An Al atom (bonded to 4 O at 1.75 to 1.80 Å; 2.0 Å from the defect's centre; 3.4 Å into the amorphous Al2O3 from the interface) at an O vacancy (charge +2; 1.7 Å into the amorphous Al2O3 from the interface) in a stack of Al2O3/In0.5Ga0.5As(001) with the substrate ending in a cation plane was studied in PBEsol ΔSCF on HSE06 geometries (remark: atoms' shifts narrowly missed their lab check; one small model of the interface; the alloy is an ordered stand-in; the frozen core made Al's shifts 12% off in test molecules), where its E_B(Al 2p, with defect) − E_B(Al 2p, same atom without defect) equals 1.39 eV, its initial-state contribution to the Al 2p core-level shift relative to the same atom without the defect equals 1.27 eV and its ΔE_B^final(Al 2p), screening term only, vs. the same atom without the defect equals 0.12 eV.

Al on Si's site next to Si on Hf's site in HfSiO4 [I41/amd] (charge -1, atom: Al with 4 O at 1.74 to 1.78 Å, part of the defect) was studied in PBEsol ΔSCF on r2SCAN geometries (remark: such values missed their lab check, which had only other elements), where its Al 2p XPS chemical shift vs. Al on the Si site (q = -1) equals 0.65 eV.

Within PBEsol ΔSCF on HSE06 geometries, an Al atom (bonded to 5 O at 1.77 to 2.09 Å; 4.6 Å from the defect's centre; 1.8 Å into the amorphous Al2O3 from the interface) at interstitial H (charge +1; 0.1 Å into the amorphous Al2O3 from the interface) in a stack of amorphous SiO2 capped with amorphous Al2O3 (remark: atoms' shifts narrowly missed their lab check; one small model of the interface; includes a wider rearrangement of the stack; the frozen core made Al's shifts 12% off in test molecules) is found to have an Al 2p BE shift (reference: mean peak position inside the amorphous Al2O3, defect absent) of 1.12 eV, an Al 2p core-level shift in the initial-state approximation, relative to the average for atoms inside the amorphous Al2O3 in the absence of the defect of 1.11 eV and a core-hole relaxation contribution to the Al 2p chemical shift vs. the defect-free a-Al2O3 interior average of 0.01 eV.

F on O's site next to Zr on Al's site in alpha-Al2O3 [R-3c] (charge -2, atom: Al with 1 F at 1.81 Å and 5 O at 1.97 to 2.10 Å, 1.8 Å from the defect) was studied in HSE06 ΔSCF on r2SCAN geometries (remark: such values missed their lab check, which had only other elements), where its Al 2p XPS chemical shift relative to the defect-free host equals -1.77 eV.

An Al atom (bonded to 3 O at 1.86 to 1.89 Å and 1 Zr at 3.15 Å; 1.7 Å from the defect's centre; 1.6 Å into the amorphous Al2O3 from the interface) at an O vacancy (charge 0; 0.1 Å into the amorphous Al2O3 from the interface) in a stack of amorphous ZrO2 on amorphous Al2O3 was studied in r2SCAN ΔSCF on HSE06 geometries (remark: atoms' shifts narrowly missed their lab check; one small model of the interface; the frozen core made Al's shifts 12% off in test molecules), where its Al 2p BE shift (reference: mean peak position inside the amorphous Al2O3, defect absent) equals -1.21 eV.

Within HSE06 ΔSCF, an Al atom (bonded to 3 N at 1.80 to 2.06 Å and 1 Si at 2.55 Å; 2.7 Å from the defect's centre; 0.6 Å into the Al0.25Ga0.75N from the interface at the N face (000-1) of Al0.25Ga0.75N) at an N vacancy (charge -1; 3.3 Å into the Al0.25Ga0.75N from the interface at the N face (000-1) of Al0.25Ga0.75N) in a stack of Si3N4/Al0.25Ga0.75N (polar faces) (remark: atoms' shifts narrowly missed their lab check; one small model of the interface; the frozen core made Al's shifts 12% off in test molecules) is found to have a shift in the aluminum 2p core-electron binding energy from its mean inside the pristine Al0.25Ga0.75N of -0.99 eV.

Within HSE06 ΔSCF on r2SCAN geometries, a pair made of Hf-site Al and Hf-site Ca in monoclinic hafnium dioxide (charge -3, atom: Al with 6 O at 1.82 to 2.17 Å, part of the defect) (remark: such values missed their lab check, which had only other elements) is found to have an Al 2p XPS chemical shift vs. Al on the Hf site (q = -1) of -0.70 eV.

Within r2SCAN ΔSCF on HSE06 geometries, an Al atom (bonded to 5 O at 1.80 to 2.00 Å; bonded to the added O; 3.5 Å into the amorphous Al2O3 from the interface) at interstitial O (charge -2; 1.8 Å into the amorphous Al2O3 from the interface) in a stack of amorphous InGaZnO4 capped with amorphous Al2O3 (remark: atoms' shifts narrowly missed their lab check; one small model of the interface; includes a wider rearrangement of the stack; atoms move off their sites; the frozen core made Al's shifts 12% off in test molecules) is found to have an Al 2p BE shift (reference: mean peak position inside the amorphous Al2O3, defect absent) of -0.64 eV.

Within r2SCAN ΔSCF on HSE06 geometries, an Al atom (bonded to 4 O at 1.69 to 1.82 Å; 3.3 Å from the defect's centre; 2.7 Å into the amorphous Al2O3 from the interface) at a Si dangling bond (backed by two Si and one O) with P in place of the Si (charge 0; 0.5 Å into the Si from the interface) in a stack of Al2O3/Si(001) stack (remark: atoms' shifts narrowly missed their lab check; one small model of the interface; the frozen core made Al's shifts 12% off in test molecules) is found to have an E_B(Al 2p, with defect) − E_B(Al 2p, same atom without defect) of -0.07 eV.

An Al atom (bonded to 4 O at 1.75 to 1.83 Å; 2.4 Å from the defect's centre; 2.3 Å into the amorphous Al2O3 from the interface) at an O vacancy with added 2 H (charge +2; 0.6 Å into the amorphous Al2O3 from the interface) in a stack of amorphous Al2O3 on β-Ga2O3(-201) was studied in HSE06 ΔSCF (remark: atoms' shifts narrowly missed their lab check; one small model of the interface; the glass has partly ordered; atoms move off their sites; the frozen core made Al's shifts 12% off in test molecules), where its Al 2p BE shift (reference: mean peak position inside the amorphous Al2O3, defect absent) equals 1.38 eV.